Simulation summary

At the PBEsol ΔSCF on r2SCAN+rVV10 geometries level, a C atom (bonded to 2 H, O and C; C-O 1.46 Å, C-C 1.50 Å) of intact adsorbed Si(OEt)4 on fluorinated monoclinic HfO2(-111) surface (18.3 F/nm²) (coverage = 0.76/nm2) (remark: not checked against measurements; the surface is metastable, as it has a lower form; a bond of the surface opens) shows a ΔEB(C 1s) relative to gas-phase tetraethyl orthosilicate (C bonded to 2 H, O and C) of 0.81 eV.